DFT results

| compound | space group | case | functional | result |
|---|---|---|---|---|
| Sc3Se2Te2 | C2/m, No. 12 | - | r2SCAN | near-Fermi-level density of states (DOS, window half-width ≈ 0.2 eV) 0.412 states/eV per atom |
| OsGa | Pm-3m, No. 221 | - | r²SCAN+SOC | near-Fermi-level density of states (DOS, window half-width ≈ 0.2 eV) 0.680 states/eV per atom |
| VMo3N4 | P-3m1 | - | PBEsol | near-Fermi-level density of states (DOS, window half-width ≈ 0.2 eV) 0.419 states/eV per atom; Hill-averaged shear modulus G_H 238.4 GPa; Young's modulus (Voigt–Reuss–Hill average) 589.8 GPa; C11 646.9 GPa; C12 208.8 GPa; C13 216.8 GPa |
| Ta2ZnAl | Amm2, No. 38 | +1% isotropic strain within the (001) plane | r²SCAN+SOC | near-Fermi-level density of states (DOS, window half-width ≈ 0.2 eV) 0.435 states/eV per atom; mean magnitude of the group velocity on the Fermi surface 3.999 10⁵ m/s; E_strained − E_unstrained 3.380 meV per atom; average in-plane normal stress (+ tensile, − compressive) 3.293 GPa |
| HfZr2Pt3Sn3 | Amm2, No. 38 | using the HfZr2Pt3Zn3 cell parameters | r²SCAN+rVV10 | near-Fermi-level density of states (DOS, window half-width ≈ 0.2 eV) 0.662 states/eV per atom |
| Heusler ScCu2In | - | - | LDA+SOC | near-Fermi-level density of states (DOS, window half-width ≈ 0.2 eV) 0.350 states/eV per atom; mean magnitude of the group velocity on the Fermi surface 6.079 10⁵ m/s |
| Pd2Cu2Sn | I4mm, No. 107 | - | HISS | near-Fermi-level density of states (DOS, window half-width ≈ 0.2 eV) 0.245 states/eV per atom |
| ordered CdSe0.25Te0.75 | Cmmm, No. 65 | - | PBEsol | near-Fermi-level density of states (DOS, window half-width ≈ 0.2 eV) 0.465 states/eV per atom |